{"formula": "NOTa", "sg": "Pca2_1", "xc": "r2SCAN+rVV10", "mass density [g/cm3]": 11.31, "formation energy ΔEcp relative to the most competing phases [meV per atom]": 56, "E_coh [eV atom⁻¹]": 7.52}
{"formula": "LiSi2Ti2", "sg": "P4/mbm", "xc": "r2SCAN", "mass density [g/cm3]": 3.52, "formation energy ΔEcp relative to the most competing phases [meV per atom]": 174, "E_coh [eV atom⁻¹]": 4.55, "N(EF) [per eV per atom]": 0.50}